GaSc<sub>3</sub>O (space group Cmcm), (110) surface plane, slab thickness = 6.4 Å
functional: PBEsol
calculated band gap: 0.00 eV